With rev-vdW-DF2, we obtain for HfH(cyclo[CCHCHCHCH])Cl adsorbed on Hf/N-terminated HfN(100) a longest intra-adsorbate C-C bond length of 1.46 Å, a hafnium–chlorine bond length in the adsorbate of 2.47 Å and a hafnium–hydrogen bond length in the adsorbate of 1.93 Å.